Calculated properties

Q: What does HSE06 ΔSCF on r2SCAN+rVV10 geometries give for a surface Ga atom (bonded to 3 N, and to Cl of the adsorbate; 1.7 Å below the adsorbate-free surface's top heavy atom) beside reacted SiMe3Cl (split into C3H10OSi (with OH from the slab, with no bond to the surface) and Cl (on Ga)) on GaN(10-10), with one OH on each top Ga and one H on each top N (coverage 1.01 per nm²) (remark: its lab check passed, but had no case like this; other products may be lower)?
A: The XPS chemical shift of Ga 2p3/2 from the substrate component is 0.49 eV.

Task: estimate the r2SCAN ΔSCF on r2SCAN+rVV10 geometries result for a surface Ga atom (bonded to 3 As, and to F of the adsorbate; 0.5 Å below the adsorbate-free surface's top heavy atom) beside reacted SF6 (split into F3S (with no bond to the surface), F (on In), F (on As) and F (on Ga)) on bare, unpassivated (110) In0.5Ga0.5As (at a coverage of 0.69/nm²) (remark: its lab check passed, but had no case like this; the alloy is an ordered stand-in; other products may be lower).
Answer: XPS chemical shift of Ga 2p3/2 from the substrate component 0.10 eV, Ga 2p3/2 CLS in the initial-state approximation, relative to the substrate peak -0.30 eV and core-hole screening contribution to the Ga 2p3/2 BE shift relative to the substrate signal 0.40 eV

Q: What does r2SCAN ΔSCF on r2SCAN+rVV10 geometries give for a surface Ga atom (bonded to 3 As, and to O of the adsorbate; 0.5 Å below the adsorbate-free surface's top heavy atom) beside intact adsorbed iPrOH on bare, unpassivated (110) GaAs (at a coverage of 0.74/nm²) (remark: its lab check passed, but had no case like this)?
A: The XPS chemical shift of Ga 2p3/2 from the substrate component is 0.17 eV, the Ga 2p3/2 CLS in the initial-state approximation, relative to the substrate peak is -0.20 eV and the core-hole screening contribution to the Ga 2p3/2 BE shift relative to the substrate signal is 0.37 eV.

Q: What does PBEsol ΔSCF on r2SCAN+rVV10 geometries give for a surface Ga atom (bonded to 2 O and 2 F, and to Cl of the adsorbate; 1.2 Å below the adsorbate-free surface's top heavy atom) beside reacted HfCl4 (split into Cl3Hf (on F and Ga) and Cl (on Ga)) on fluorinated β-Ga2O3(010), with 2.9 terminal F and 8.7 bridging F per nm² (coverage 0.73 per nm²) (remark: its lab check passed, but had no case like this; the surface is metastable, as it has a lower form; other products may be lower)?
A: The XPS chemical shift of Ga 2p3/2 from the substrate component is 0.49 eV.

Task: estimate the PBEsol ΔSCF on r2SCAN+rVV10 geometries result for a Ga atom (in C2H6Ga; bonded to 2 C, and to 2 O of the surface) of the adsorbed product of the step O-H* + GaMe3 → O-GaMe2* + CH4 on (-111)-oriented monoclinic HfO2 with a hydroxylated surface holding 2.3 terminal OH, 2.3 bridged OH and 2.3 H2O per square nanometre (at a coverage of 0.76/nm²) (remark: not checked against measurements; the product may have lower forms).
Answer: Ga 2p3/2 binding energy shift relative to Ga bonded to 3 C in gas-phase trimethylgallium -1.39 eV